DFT results

formula & symmetry & theory & result \\
\hline
Zr$_2$GaC & R3m & r2SCAN & reflectance (450 nm) 43 %; reflectance (550 nm) 42 %; reflectance (633 nm) 44 %; reflectance (650 nm) 45 % \\
Y3Fe2Si4 & C2/m & r2SCAN & bulk modulus 98 GPa \\
K$_3$(HF)$_2$(HSO$_4$)(SO$_4$) & C2 & r2SCAN & r2SCAN gap without the coupling 6.40 eV \\
Rb$_2$MnFe(CN)$_6$ & R$\bar{3}$m & r2SCAN & nearest neighbours (C–N) 1.17 Å; nearest neighbours (Fe–C) 1.87 Å; nearest neighbours (Mn–N) 2.19 Å; nearest neighbours (Rb–N) 3.52 Å \\
Pd4Sn3Ge & Pm & r2SCAN & formation energy -0.47 eV per atom \\
Hg$_2$GePo$_4$ & I$\bar{4}$ & r²SCAN+rVV10 & colour CIELAB (L*) 74; colour CIELAB (a*) -2; colour CIELAB (b*) 5; colour CIELAB (C*) 5 \\
K2AuAlCl6 & C2 & r²SCAN+rVV10 & electron mass (at 20° from the normal to the bc plane) 0.59 m_e; electron mass (at 20° from c) 1.1 m_e; electron mass (along b) 1.5 m_e \\
NbNiRuZn & I$\bar{4}$m2 & r2SCAN & permittivity at 633 nm (ε1) 9.6; permittivity at 633 nm (ε2) 35 \\